Crystal & System & Method & Remark & Removal energy (at the easiest site found, with any ligands taken from the surface) [eV] \\
\hline
initially bare Ru(0001), after adsorbing 1.3 Br per nm² & removal of one surface atom as Ru(g), 0.76 nm² cell & r2SCAN+rVV10 & not checked against measurements; an upper bound & 8.36 \\
structurally rearranged, initially clean (001) face of monoclinic HfO2 that has adsorbed 8.5 HF molecules per square nanometer & removal of one surface atom as H2O(g), 1.05 nm² cell & RPBE//r2SCAN+rVV10 & not checked against measurements; a rebuilt layer, which a real surface needn't reach; an upper bound & -0.08 \\
bare cubic TaN(100) & removal of one surface atom as Ta(g), 0.77 nm² cell & rev-vdW-DF2//r2SCAN+rVV10 & not checked against measurements; an upper bound & 9.18 \\
4H-SiC(0001), with one H on each top Si atom, after adsorbing 2.0 HF per nm² & removal of one surface atom as SiF(g), 0.98 nm² cell & rev-vdW-DF2//r2SCAN+rVV10 & not checked against measurements; a rebuilt layer, which a real surface needn't reach; an upper bound; on the hexagonally stacked one of this polytype's two terraces & 8.23 \\
Si(110), each top Si atom capped by one H, after adsorption of 6.4 H nm⁻² & removal of one surface atom as SiH2(g), 1.25 nm² cell & RPBE//r2SCAN+rVV10 & not checked against measurements; a rebuilt layer, which a real surface needn't reach; an upper bound & 2.33 \\
initially pristine wurtzite ZnO(10-10) with HCl adsorbed at 3.0 nm⁻² & removal of one surface atom as H2O(g), 1.34 nm² cell & RPBE//r2SCAN+rVV10 & not checked against measurements; an upper bound & 1.68 \\
H-adsorbed monolayer MoS2 at a coverage of 5.7 H nm⁻² & removal of one surface atom as H2S(g), 1.40 nm² cell & HSE06//r2SCAN+rVV10 & not checked against measurements; an upper bound; this coverage is unstable against its neighbours, or a lower structure was missed & -1.95 \\
clean RuAl(110) surface after uptake of 8.0 Cl atoms/nm² & removal of one surface atom as Ru(g), 1.00 nm² cell & r2SCAN+rVV10 & not checked against measurements; an upper bound; r2SCAN+rVV10's magnetism here may be an artefact & 6.75 \\
initially clean Cu(110) after adsorption of 16.7 Cl atoms per nm² & removal of one surface atom as CuCl2(g), 0.72 nm² cell & RPBE//r2SCAN+rVV10 & not checked against measurements; a rebuilt layer, which a real surface needn't reach; an upper bound & 0.82 \\
AlN(10-10), with one OH on each top Al and one H on each top N, after adsorbing 4.3 HCl per nm² & removal of one surface atom as NH3(g), 0.93 nm² cell & rev-vdW-DF2//r2SCAN+rVV10 & not checked against measurements; a rebuilt layer, which a real surface needn't reach; an upper bound; the starting surface has a lower form & 2.29 \\
initially clean bixbyite Y2O3(111) after adsorption of 6.2 HCl/nm² & removal of one surface atom as H2O(g), 1.94 nm² cell & RPBE//r2SCAN+rVV10 & not checked against measurements; a rebuilt layer, which a real surface needn't reach; an upper bound & 0.38 \\
Mo(110) precovered with 0.5 ML O in threefold hollow sites (2×1), with 14.3 Cl/nm² then adsorbed & removal of one surface atom as MoCl2(g), 1.12 nm² cell & RPBE//r2SCAN+rVV10 & not checked against measurements; a rebuilt layer, which a real surface needn't reach; an upper bound & 2.44 \\